Compound  Symmetry  Case  Theory  Result  expt.
Yb<sub>6</sub>Cu<sub>22</sub>Zn  Immm, #71  -  DFT-r2SCAN  D<sub>calc</sub> 9.53 g/cm^3; energy relative to competing phases 35 meV atom⁻¹; cohesive energy 3.58 eV/atom; N(E<sub>F</sub>) 0.54 per eV per atom  -
HfZrO4  P-1  -  DFT-r2SCAN  D<sub>calc</sub> 7.47 g/cm^3; energy relative to competing phases 35 meV atom⁻¹; cohesive energy 7.64 eV/atom  -
NaMnFeO<sub>4</sub>  P-1, #2  -  r²SCAN+U  D<sub>calc</sub> 3.98 g/cm^3  -
Sc<sub>2</sub>Ti<sub>5</sub>MoN<sub>8</sub>  C2/m, #12  -  DFT-r2SCAN  D<sub>calc</sub> 5.61 g/cm^3; cohesive energy 6.51 eV/atom; N(E<sub>F</sub>) 0.391 per eV per atom  -
CdF<sub>2</sub>·2H<sub>2</sub>O  C222<sub>1</sub>, #20  -  r²SCAN+rVV10  D<sub>calc</sub> 3.81 g/cm^3; energy relative to competing phases 25 meV atom⁻¹; cohesive energy 3.55 eV/atom  -
KIrPtSiAs  Imm2, #44  -  DFT-r2SCAN  D<sub>calc</sub> 8.12 g/cm^3; energy relative to competing phases 144 meV atom⁻¹; cohesive energy 4.77 eV/atom; N(E<sub>F</sub>) 0.28 per eV per atom  -
InVO<sub>2</sub>F<sub>4</sub>  P2/c, #13  -  r²SCAN+rVV10  D<sub>calc</sub> 4.47 g/cm^3; energy relative to competing phases 42 meV atom⁻¹; cohesive energy 4.82 eV/atom  -
GdMnBi<sub>2</sub>  P4/nmm, #129  -  DFT-r2SCAN  D<sub>calc</sub> 9.80 g/cm^3; energy relative to competing phases 54 meV atom⁻¹; cohesive energy 3.47 eV/atom; N(E<sub>F</sub>) 0.21 per eV per atom  -
Na<sub>2</sub>TiO<sub>3</sub>  Cmc2<sub>1</sub>, #36  -  DFT-r2SCAN  D<sub>calc</sub> 2.73 g/cm^3; cohesive energy 5.19 eV/atom  Na2TiO3 (phase not stated): density = 3.19 g/cm³
Cr<sub>3</sub>MnFe<sub>4</sub>Al<sub>8</sub>Si<sub>8</sub>H  P1, #1  spin polarization neglected  DFT-r2SCAN  D<sub>calc</sub> 4.97 g/cm^3; cohesive energy 4.22 eV/atom; N(E<sub>F</sub>) 0.57 per eV per atom  -
Re<sub>5</sub>GeB<sub>2</sub>  I4/mcm, #140  -  DFT-r2SCAN  D<sub>calc</sub> 17.22 g/cm^3; energy relative to competing phases 247 meV atom⁻¹; cohesive energy 6.71 eV/atom; N(E<sub>F</sub>) 0.57 per eV per atom  -
LiCd<sub>2</sub>AlTe<sub>4</sub>  I-42m, #121  -  r²SCAN+rVV10  D<sub>calc</sub> 4.98 g/cm^3; energy relative to competing phases 0 meV atom⁻¹; cohesive energy 2.93 eV/atom  -
Ni<sub>2</sub>Pd<sub>2</sub>Pt  R-3m, #166  -  DFT-r2SCAN  D<sub>calc</sub> 12.78 g/cm^3; energy relative to competing phases 14 meV atom⁻¹; cohesive energy 4.69 eV/atom; N(E<sub>F</sub>) 0.48 per eV per atom  -
MgAgIn  F-43m, #216  -  DFT-r2SCAN  D<sub>calc</sub> 5.99 g/cm^3; energy relative to competing phases 42 meV atom⁻¹; cohesive energy 2.44 eV/atom; N(E<sub>F</sub>) 0.39 per eV per atom  -
Rb2Rh4SiAs3  Amm2  -  DFT-r2SCAN  D<sub>calc</sub> 6.11 g/cm^3; energy relative to competing phases 25 meV atom⁻¹; cohesive energy 4.35 eV/atom; N(E<sub>F</sub>) 0.17 per eV per atom  -
Zr<sub>7</sub>C<sub>3</sub>O<sub>6</sub>  P-31m, #162  -  DFT-r2SCAN  D<sub>calc</sub> 5.93 g/cm^3; energy relative to competing phases 97 meV atom⁻¹; cohesive energy 7.41 eV/atom; N(E<sub>F</sub>) 0.25 per eV per atom  -